Q: What does MACE-MPA-0 (machine-learned potential) give for Sr2TeSe2 (I4/mmm)?
A: The minimum optical phonon frequency ω_min at the Γ point (imaginary modes negative) is 28.33 cm⁻¹.

Task: estimate the hybrid DFT (HSE06) result for LaAlTeSe (Pm) (under uniaxial strain of -1.5% in the [010] direction).
Answer: calculated energy band gap 0.65 eV

Task: estimate the hybrid DFT (HSE06) result for LuTaO4 (Cmc21).
Answer: calculated energy band gap 5.06 eV

Task: estimate the MS-B86bl result for W2Ru (Cmcm).
Answer: density of states within about 0.2 eV of the Fermi energy 0.802 states/eV per atom